Calculated properties

Within HSE12, ordered LiAl0.25Ga0.75Se2 (#119) (remark: doubtful: it includes the strain energy of another functional's geometry) is found to have a mixing energy relative to LiGaSe2 and LiAlSe2 in the P-4m2 structure of 0.377 meV atom⁻¹.

Li4Al3GaSe8 (I-4m2) was studied in LDA (remark: doubtful: it includes the strain energy of another functional's geometry), where its mixing energy relative to LiGaSe2 and LiAlSe2 in the P-4m2 structure equals 0.386 meV atom⁻¹.